DFT results

Q: What does r2SCAN+rVV10 give for the band of the Hf-O stretch of OH bonded to Hf (one mode per cell) at the reacting site after the step Hf-O-H* + Hf(NMe2)4 → Hf-O-Hf(NMe2)3* + HNMe2 (earlier: HfCl4 binds at O-H and loses Cl as HCl, then H2O replaces the grafted group's Cl with OH, releasing HCl (three times)) on hydroxylated α-cristobalite SiO2(101) (single silanols, 4.9 OH/nm²) (supercell cross-section 1.6 nm²) (remark: the product may have lower forms)?
A: The ⟨d⟩ of the stretching bonds is 1.981 Å and the Cartesian interatomic force constant along the bond is 18.4 eV/Å².